Simulation summary

rutile (TiO2), Co-for-Ti substitution, charge +2, spin 3/2, about Cs symmetry, nucleus: O with 1 Co at 1.83 Å and 2 Ti at 2.17 to 2.20 Å, with the most spin, mean of 2 alike by HSE06 (remark: a lower, rearranged state exists) => ¹⁷O principal hyperfine coupling constant (smallest in magnitude) 21.4 MHz, ¹⁷O A-tensor eigenvalue of intermediate magnitude 24.1 MHz, ¹⁷O principal hyperfine coupling constant (largest in magnitude) -101 MHz, core-polarization contribution to the ¹⁷O isotropic hyperfine coupling constant 36.5 MHz
gas-phase proton-transfer reaction SiCl(CH3)(OCH3)2 + CH3OH → SiCl(OCH3)3 + CH4 by PW6B95-D3(BJ)//ωB97X-D3(BJ) (remark: the same calculation in ωB97M-V missed its lab check on activation energies) => activation enthalpy at 298 K relative to the separated reactants on the singlet surface 152.2 kJ mol⁻¹
ML GaSe/ML In2Te3 vdW heterostructure (In2Te3 in the polar α-In2Se3 phase), 30°-twisted 2×2-on-√3×√3 heterostructure, misfit strain in the polar layer, its octahedral side in contact, its dipole directed away from GaSe by HSE06-D3(BJ) on r²SCAN+rVV10 geometries (remark: not checked against measurements) => electrostatic potential difference (top vacuum minus bottom vacuum) -0.954 V
amorphous In-Ga-Zn oxide (In:Ga:Zn = 2:1:2), Ga atom (bonded to 4 O; 3.90 Å from the defect) at interstitial H (charge +1; as a hydroxyl; nearest metals In at 2.6 Å, Zn at 2.7 Å, In at 2.7 Å, Ga at 2.7 Å and In at 3.0 Å) by r2SCAN (remark: such values missed their lab check; a learned potential made the glass) => ⁷¹Ga NMR quadrupolar coupling parameter C_Q 14.6 MHz, EFG asymmetry parameter η 0.60